La7Lu (space group Fm-3m) was studied in anisotropic Eliashberg theory in PBEsol, where its superconducting temperature by anisotropic Eliashberg theory equals 8.1 K.